crystal & symmetry & system & functional & work function φ [eV] & experiment \\
\hline
ScSi2 & I41/amd & (112) surface & r2SCAN & 4.2 & - \\
N2 Ti3 & #167 & (11-20) face & r2SCAN & 3.4 & - \\
Bi2 Ti3 & #166 & (10-11) face & r2SCAN & 4.1 & - \\
WCo3 & P-6m2 & (11-24) surface & r2SCAN & 4.5 & - \\
VO2(B) & C2/m & (40-1) surface & r2SCAN+U+rVV10 & 5.2 & VO2 (P21/c): work function 4.81 eV \\
Au1 Hg1 Pd2 & #225 & (111) face & RPBE & 4.5 & - \\
Ga3 Mg1 Tb1 & #119 & (116) face & r2SCAN & 4.0 & - \\
As2 Co2 Pr1 & #139 & (001) face & r2SCAN & 2.2 & - \\
Cu1 Hf1 Ir1 & #74 & (001) face & r2SCAN & 4.1 & - \\
La5 Sn4 & #62 & (100) face & r2SCAN & 2.7 & - \\
Ti1 W3 & #225 & (210) face & r2SCAN & 4.1 & - \\
Y5Fe2Te2 & Cmcm & (001) surface & r2SCAN & 3.7 & - \\
divanadium carbide & #164 & (01-11) face & r2SCAN+rVV10 & 4.8 & - \\
Ga1 Ni2 Y2 & #71 & (013) face, no spin & r2SCAN & 3.4 & - \\
B1 Re1 Ti1 & #63 & (101) face & r2SCAN & 4.7 & - \\
Sc6Se5 & C2/m & (131) surface & r2SCAN & 3.1 & - \\
B3 Be1 Ti2 & #25 & (110) face & r2SCAN & 4.3 & - \\
cubic BaPtAs & - & (100) face & r2SCAN & 2.8 & - \\
CsCl-type DyAl & - & (110) face & r2SCAN & 3.4 & - \\
Fe2 Lu1 Si2 & #139 & (116) face & r2SCAN & 4.2 & - \\
Li2BaAu3 & Cmcm & (110) surface & PBEsol & 3.1 & - \\
C2 Nb2 Zr1 & #71 & (001) face & r2SCAN & 2.6 & - \\
Sc5O7 & C2/m & (10-2) surface & r2SCAN & 2.7 & - \\
Be3 Rh4 Si1 & #139 & (114) face & r2SCAN & 4.9 & - \\